Within TM, Br6K2Os (#12) is found to have a magnetic moment of 0.22 μB per atom.
A (11-20) slab of H2HfTe (#160) (8.9 Å film) was studied in r²SCAN, where its surface energy equals 0.60 J m-2.
A thin film exposing the (110) face of FeSi (about 14 Å thick) was studied in HSE, where its DOS within ~0.2 eV of EF equals 0.202 states/eV per atom.
Pt2RhSc (#12) was studied in MACE-MPA-0 (machine-learned potential), where its shear modulus (VRH average) equals 87.36 GPa, its polycrystalline Young's modulus (Hill) equals 226.5 GPa, its elastic stiffness c11 equals 263.2 GPa, its elastic stiffness c12 equals 149.4 GPa, its elastic stiffness c13 equals 144.2 GPa and its elastic stiffness c33 equals 267.4 GPa.
Within HSE, a (001) slab of Cu2MnZn6 (#12) (11.3 Å film) (remark: not the ground state) is found to have a computed Eg of 0.00 eV.
Within GGA-PBEsol, the (100) surface of AgCu2Al4 (I4mm) (5.5 Å film) (remark: doubtful: the cells may differ in a second way, such as a distortion that only some of them made, so their differences needn't come from the stated change) is found to have a DOS within ~0.2 eV of EF of 0.411 states/eV per atom.
Within GGA-PBEsol, CrTa3 (#123) is found to have a DOS within ~0.4 eV of EF of 1.153 states/eV per atom, a shear modulus (VRH average) of 43.44 GPa, a polycrystalline Young's modulus (Hill) of 122.2 GPa, an elastic stiffness c11 of 293.8 GPa, an elastic stiffness c12 of 190.1 GPa and an elastic stiffness c13 of 174.5 GPa.
Within HSE, a (10-10) slab of Co3FeNi8 (#162) (11.0 Å film) is found to have a computed Eg of 0.00 eV.
Cl substituting for N (next to 3 Mo and 3 Ru) in Mo2CrRuN4 (P-3m1) (1 in 16) was studied in MACE-MPA-0 (machine-learned potential), where its energy of substitution equals 1.64 eV.
The point defect W_Cr in CrHf2N4Ti (#119) (1 in 4) was studied in GGA-PBEsol (remark: doubtful), where its cell spin magnetic moment equals 7.686 μB.
Within SevenNet-l3i5 (machine-learned potential), Cu2Ga12LaSr (#139) is found to have an aggregate shear-wave velocity VS of 1.526 km s⁻¹ and a Debye temperature derived from elastic moduli of 191.4 K.
Within r²SCAN, the neutral point defect Va_Rh in Fe7Rh (#166) (32-atom cell) is found to have a DOS within ~0.4 eV of EF of 0.668 states/eV per atom, a spin polarisation in the vicinity of the Fermi level of -57.70 %, a cell spin magnetic moment of 79.85 μB and a maximum spin magnetic moment on a single atom of 2.986 μB.